DFT results

At the optPBE-vdW level, MgHgZn3S3Te2 (Cm) shows a calculated Eg (direct) of 0.496 eV.
According to SG4, LaRhC2 (Amm2) has a mean density of states in a window of roughly ±0.4 eV centred on EF of 0.219 states/eV per atom.
According to HSEsol, HfTaPt10 (C2/m) (-3% (001) biaxial strain) has a mean density of states in a window of roughly ±0.4 eV centred on EF of 0.513 states/eV per atom and an avg. in-plane stress (+ = tension) of -10.36 GPa.
At the PBEsol level, Sc3CuGa2AlGe2 (Amm2) shows a wavenumber of the lowest-lying optical phonon at the Brillouin zone centre (negative if imaginary) of 114.0 cm^-1, a λ of 0.380 and an average distance an electron travels between collisions at 300 K of 5.517 nm.